| Compound | Symmetry | Functional | Anisotropy constant K in PBEsol [MJ/m³] | Anisotropy energy per magnetic atom in PBEsol [meV] | Orbital moment of the most magnetic atom in PBEsol [μB] |
|---|---|---|---|---|---|
| CrPoBr | P2₁/m | PBEsol with spin-orbit coupling in second variation | 3.46 | 1.786 | 0.066 |